Calculations on Mn4CoPdNi2 in Cmmm (at 10 GPa) with PBEsol+DMFT yield a maximum dynamically screened moment of a d shell in the paramagnetic state of 1.230 μB, a maximum short-time (τ = 0) d-shell moment of 2.372 μB and a m*/m_band of 2.260.